PBEsol predicts that Nb2VCN2 (Immm, no. 71) (remark: doubtful) has a N(E) within ~0.2 eV of E_F of 0.582 states/eV per atom.
PBE gives tantalum nitride (TaN) (P63/mmc, no. 194) a N(E) within ~0.2 eV of E_F of 0.260 states/eV per atom and a mean Fermi velocity ⟨v_F⟩ of 4.780 10⁵ m/s.